Task: estimate the DFT-LDA result for InAl$_{2}$N$_{2}$P in Cm, no. 8.
Answer: computed band-gap energy 0.0 eV

Q: What does r²SCAN give for Pb$_{2}$HgSSe$_{2}$ in Imm2, no. 44?
A: The computed band-gap energy is 0.0 eV.

Q: What does GFN1-xTB (tight binding) give for GeSi3 in P3m1 (+2.4% biaxial strain in the (0001) plane)?
A: The computed band-gap energy is 0.4 eV.

Task: estimate the HISS result for Mg3HfZr2Ni6 in Immm.
Answer: computed band-gap energy 0.0 eV

Task: estimate the HSE result for SrBaNI in P6$_{3}$mc, no. 186.
Answer: computed band-gap energy 2.6 eV

Task: estimate the HSE result for Hf3Si2 in P4/mbm.
Answer: computed band-gap energy 0.0 eV

Q: What does DFT-LDA give for NaLiMgS2 in I-4m2?
A: The computed band-gap energy is 2.3 eV.

Q: What does SOGGA give for Ag2HgGeS2Te2 in Fmm2?
A: The computed band-gap energy is 0.0 eV.

Q: What does GGA-PBEsol give for InGa6P7 in R3m (at 6 GPa)?
A: The computed band-gap energy is 1.0 eV.

Q: What does MS2 give for PbSe in I4/mmm (at 2 GPa)?
A: The computed band-gap energy is 0.3 eV.
Measurements on PbSe (Fm-3m) at ambient pressure find a band gap of 0.28 eV (300 K, direct).

Task: estimate the HSE06@PBE result for cubic perovskite CsHgF$_{3}$ in Pm$\bar{3}$m, no. 221.
Answer: computed band-gap energy 2.5 eV

Task: estimate the AM05 result for MgHg$_{3}$Se$_{3}$Te in P3m1, no. 156.
Answer: computed band-gap energy 0.0 eV

Task: estimate the HSE06+D3(BJ) result for alpha-Bi$_{2}$SeO$_{5}$ in Aem2, no. 39.
Answer: computed band-gap energy 4.1 eV

Task: estimate the DSH result for α-bismuth ferrite (+2% biaxial strain in (10$\bar{1}$0), no Poisson relaxation).
Answer: computed band-gap energy 4.5 eV

Q: What does CAM-B3LYP+SOC give for Ag$_{2}$HgSnSTe$_{3}$ in Cm, no. 8?
A: The computed band-gap energy is 2.5 eV.

Q: What does GGA-PBEsol give for MoFe$_{4}$ in I4/m, no. 87?
A: The computed band-gap energy is 0.0 eV.

Task: estimate the DD-r²SCANH result for Ag$_{2}$AlGaS$_{2}$Te$_{2}$ in P1, no. 1.
Answer: computed band-gap energy 2.2 eV

Q: What does DFT-LDA give for Sr2TeI2 in P-3m1 (-1% biaxial strain in the (0001) plane)?
A: The computed band-gap energy is 2.4 eV.

Task: estimate the HSE result for SnGe$_{4}$Si in P3m1, no. 156.
Answer: computed band-gap energy 0.2 eV

Q: What does HSE give for Ca3CdO4 in Pmmm?
A: The computed band-gap energy is 3.7 eV.

Task: estimate the HSE06+D3(BJ) result for InGeTe$_{3}$ in P$\bar{3}$1m, no. 162.
Answer: computed band-gap energy 0.8 eV

Task: estimate the revM06 result for Ga$_{2}$GeSe in I$\bar{4}$2d, no. 122.
Answer: computed band-gap energy 2.5 eV

Q: What does r²SCAN give for Si2CGe in P-4m2 (at 7.5 GPa)?
A: The computed band-gap energy is 0.0 eV.

Q: What does r²SCAN+D4 give for MgAl$_{2}$Se$_{4}$ in P$\bar{4}$2m, no. 111?
A: The computed band-gap energy is 2.7 eV.

Task: estimate the optB88-vdW result for Zr$_{8}$Pd in I4/mmm, no. 139.
Answer: computed band-gap energy 0.0 eV

Q: What does HSE give for SrN$_{6}$ in Fddd, no. 70?
A: The computed band-gap energy is 5.0 eV.

Q: What does LDA (VWN) give for CsYS2 in R-3m?
A: The computed band-gap energy is 1.9 eV.

Q: What does GLLB-SC give for Cd$_{4}$Te$_{3}$S in P$\bar{4}$3m, no. 215?
A: The computed band-gap energy is 1.3 eV.

Task: estimate the HSE result for Sr4SbPBr2 in I-4m2 (at 1 GPa).
Answer: computed band-gap energy 1.7 eV

Task: estimate the r²SCAN+D3(BJ) result for RbKLi$_{2}$Se$_{2}$ in P4mm, no. 99 (+3% biaxial strain in (110), no Poisson relaxation).
Answer: computed band-gap energy 2.9 eV

Task: estimate the HSE result for Al$_{4}$NP$_{3}$ in Amm2, no. 38 (+1.5% biaxial strain in (001), no Poisson relaxation).
Answer: computed band-gap energy 0.4 eV

Q: What does SG4 give for KZrF$_{5}$ in Immm, no. 71 ((001) in-plane biaxial strain of -1%)?
A: The computed band-gap energy is 6.1 eV.